Simulation summary

With DFT (r2SCAN), we obtain for RaSiO3 [Pnma] a net spin moment of 0.00 μB/atom.
With DFT (r2SCAN), we obtain for PtAu3H [R3m] a net spin moment of 0.00 μB/atom.